{"formula": "SrCaO2", "sg": "P4/mmm", "xc": "r2SCAN", "energy relative to the R-3m structure [meV/atom]": 25.19}